* monoclinic ZrO2 (space group P21/c), interstitial C, net spin 1 μB at charge +3 and 0 μB at charge +2, in a metastable form at charge +2: HSE06 (remark: one charge is never the lowest (negative U); the host also self-traps holes; such barriers missed their lab check, and real ones can be far lower) Eb,p (classical, CC diagram, q = +2 before capture) 0.10 eV, Marcus barrier for hole capture in charge state +2 0.09 eV
* Si (silicon), Au_Si–Mn_i center, charge +1, spin 3/2, about C3v symmetry, nucleus: Si with 4 Si at 2.34 to 2.35 Å, 4.84 Å from the atom with the most spin, mean of 3 alike: HSE06 (remark: may be spin-contaminated; sensitive to the k-mesh) net spin within the atom's Voronoi cell 0.005 electrons, integrated s spin density inside the atomic PAW sphere 0.002 electrons, atomic p spin population ρp (PAW sphere) 0.001 electrons
* OH-covered monoclinic HfO2(-111) (2.3 terminal OH nm⁻², 2.3 bridging OH nm⁻²), band of the C-H stretch of CH2 bonded to C and Ga (the lower in wavenumber of 2 such; one mode per cell) at the reacting site after the step O-H* + GaEt3 → O-GaEt2* + C2H6, simulation cell of 1.3 nm²: rev-vdW-DF2 (remark: the product may have lower forms) mean bond length ⟨r⟩ of the stretching bonds 1.111 angstrom
* Ir(C2H4)2(acac)/purge/HCOOH/purge cycle for thermal ALD of Ir on Ir(211), doses: 10 Pa for 2 s then 100 Pa for 10 s, with 5 s purges, acac: acetylacetonate: a mean-field microkinetic model on optB88-vdW//rev-vdW-DF2 (worse than guessing on published processes) (remark: this model missed its lab check; every site acts as a step edge in the model; the model has no sink for the precursor's carbon, so any that stays limits growth; self-limited growth, with solid C favoured) net Ir growth per cycle at 300 °C 2.9 atoms/nm²
* gas-phase reaction CH2CCHNH2 → CHCCHNH + H2: transition-state theory on r2SCAN-D4//PBE0-D3(BJ) with Lindemann falloff (remark: the same calculation in ωB97M-V missed its lab check on main-group rates) log10 of the pressure-dependent rate constant in s⁻¹ at 300 °C and 100 Pa of N2 -12.9
* a-In-Ga-O (cation ratio In:Ga = 1:2), O atom (bonded to 1 In and 2 Ga at 1.80 to 2.08 Å), pristine structure from quench run 7: LAK on r2SCAN geometries (remark: such values missed their lab check; a learned potential made the glass) ¹⁷O NMR quadrupolar coupling parameter C_Q 4.50 MHz
* bare (001) surface of the monoclinic polymorph of WO3, ordered monolayer of the phosphonic acid C11H26NO3P (R-PO(OH)2 → RPO3H* + H*, R = 11-aminoundecyl, H* on a surface anion): r2SCAN+rVV10 on rev-vdW-DF2 geometries (remark: this kind of calculation missed its lab check; at one density or more, protons moved, so the layer isn't quite the equation's product) preferred areal density based on per-molecule energy (1.84 versus 3.69) 3.69 molecules/nm²
* Pt (platinum) (space group Fm-3m, No. 225), substitutional Mo on the Pt site at the 1/2⟨110⟩ 60° dislocation, 1/2⟨110⟩(111) slip system, dislocation line along ⟨110⟩, one defect every 8.3 Å along the dislocation: r2SCAN on PBEsol geometries (remark: this method missed its lab check in other metals; only the best place tried, as it's hardly bound or is repelled) dislocation binding energy Eb (Eb > 0 means attraction) -0.04 eV
* TaSi2 (tantalum disilicide) (space group P6222, No. 180), interstitial carbon diffusion, fastest direction: [001], at 1 bar CH4 and 1 bar H2, dilute limit, compound formation neglected: RPBE + harmonic transition-state theory on rescaled r2SCAN geometries and vibrations (remark: not checked against measurements) base-10 logarithm of the permeability in atoms per meter per second at 100 °C -40.3, base-10 logarithm of the permeability in atoms per meter per second at 400 °C -9.9, base-10 logarithm of the permeability in atoms per meter per second at 800 °C 4.4
* a-Ga-Zn-O (cation ratio Ga:Zn = 1:2), H on metal at an O vacancy holding one H (charge -1; with two electrons trapped on metals): r2SCAN (remark: such values missed their lab check, which had only other elements; a learned potential made the glass; some sites may ionize in a larger cell; some sites include a lasting rearrangement of the glass; most sites are probably less stable than at charge +1) ²H NQCC magnitude abs(C_Q), averaged over the 3 sites where it is bonded to 1 Zn 0.070 MHz, ²H NQCC magnitude abs(C_Q), averaged over the 9 sites where it is bonded to 2 Zn 0.056 MHz
* exchange reaction Ta(C2H5)F4(g) + Zn(C2H5)2(g) → Ta(C2H5)2F3(g) + Zn(C2H5)F(g): collision-limit rate theory on ωB97M-V//ωB97X-D3(BJ) (remark: not checked against measurements; no saddle was found, and the real rate may be far lower; one step's saddle wasn't found in DFT) upper limit to log₁₀ k at 100 °C (high-pressure limit, k in cm³ molecule⁻¹ s⁻¹) -18.4, upper limit to log₁₀ k at 200 °C (high-pressure limit, k in cm³ molecule⁻¹ s⁻¹) -16.5, upper limit to log₁₀ k at 300 °C (high-pressure limit, k in cm³ molecule⁻¹ s⁻¹) -15.3, upper limit to log₁₀ k at 400 °C (high-pressure limit, k in cm³ molecule⁻¹ s⁻¹) -14.4
* amorphous oxide with a metal composition of In:Ga:Zn = 1:1:4, O atom (bonded to 1 Ga and 3 Zn; 2.47 Å from the defect) at an O vacancy holding two H (charge +2; as one H on metal and a hydroxyl; the missing O was bonded to 2 In and 2 Zn; nearest metals In at 1.9 Å, Zn at 2.1 Å, Zn at 2.2 Å, Ga at 3.1 Å and In at 3.2 Å): HSE06 on r2SCAN geometries (remark: such values missed their lab check; a learned potential made the glass) ¹⁷O NMR quadrupolar coupling parameter C_Q 3.09 MHz
* a-In-Zn-O (cation ratio In:Zn = 1:1), O atom (bonded to 2 In and 2 Zn; 3.15 Å from the defect) at an O vacancy (charge 0; the missing O was bonded to 1 In and 3 Zn; nearest metals In at 1.9 Å, Zn at 2.0 Å, Zn at 2.3 Å, Zn at 2.4 Å and In at 2.9 Å): HSE06 on r2SCAN geometries (remark: such values missed their lab check; a learned potential made the glass; it may ionize in a larger cell; the sign means little, as η is near 1) ¹⁷O NMR quadrupolar coupling parameter C_Q -1.78 MHz
* one silicon atom on suspended monolayer 1H-WS2 with a single top-side sulfur vacancy, permeation TS: r2SCAN+rVV10 (remark: bonds of the sheet break open) sheet distortion energy ΔE_dist 6.23 eV, total spin magnetic moment 0.00 μ_B
* Pd at an Ti site in a-Ti47N33O20, mean value over the sites sampled: RPBE on r2SCAN geometries (remark: not checked against measurements; a learned potential made the glass; only 2 sites gave a value; sites were chosen for an easy hop of the host's atom) attractive interaction energy with a neighbouring Ti vacancy (negative if repulsive) -0.47 eV, ΔEa vs Ti self-diffusion, vacancy hop (barrier difference − binding) -0.15 eV
* interfacial N dangling bond backed by three Ga, with F added, in Al2SiO5/GaN(0001), distance from interface 2 1.2 Å, within GaN, (000-1) N-face in contact with Al2SiO5: r2SCAN (remark: one site in one model; one charge is only metastable; a lower structure may be missing; the passivant doesn't stay bonded at the defect; the defect moves or rebonds away from this site; its depth differs with its charge; the same calculation in HSE06 missed its lab check) defect transition level (0/-1) above EV of GaN -0.05 eV